When gaseous Ru(PhEt)(chd) (PhEt: ethylbenzene, chd: 1,3-cyclohexadiene) is calculated with PBE0-D3(BJ), the total dipole moment is 1.95 D, the highest occupied molecular orbital energy is -5.35 eV, the calculated H-L gap is 5.10 eV, the ZPE is 745.6 kJ/mol and the standard molar entropy S°_m(298 K) is 482 J/(mol K).
We ran rev-vdW-DF2 on gaseous C6H18Ge2S (SMILES [CH3][Ge]([CH3])([CH3])[S][Ge]([CH3])([CH3])[CH3]) (from the crystal with space group C2/c, 2 formula units per primitive cell, hypothetical packing copied from the Si analogue) and found that its permanent dipole moment is 1.93 D, its lowest harmonic frequency ω_min is 46 cm⁻¹, its average Ge–S bond length is 2.250 Å and its average Ge–C bond length is 1.963 Å.
We ran PBE0-D3(BJ) on gaseous MoO2Cl2(CO) and found that its permanent dipole moment is 1.76 D, its highest occupied molecular orbital (HOMO) energy is -9.82 eV, its calculated H-L gap is 6.26 eV, its zero-point vibrational energy is 41.0 kJ/mol, its absolute entropy at 298 K (standard state) is 423 J/(mol K) and its harmonic wavenumber of the strongest infrared band is 1031 cm⁻¹.
We ran ωB97M-V without VV10//ωB97X-D3(BJ) on gaseous Si(NHMe) (name: (methylamido)silicon) and found that its permanent dipole moment is 2.12 D.